antipolar o-HfO2 (Pbca) with 6.25% La cation substitution compensated by 1.56% vacancies on the O sublattice, epitaxially strained to the (001) plane of the polar phase at -3% biaxial strain, in its own lowest-energy orientation, single Hf30La2O63 SQS / r2SCAN+rVV10 / mean net Bader charge of La: 2.13 e / mean net Bader charge of Hf: 2.72 e / mean net Bader charge of O: -1.36 e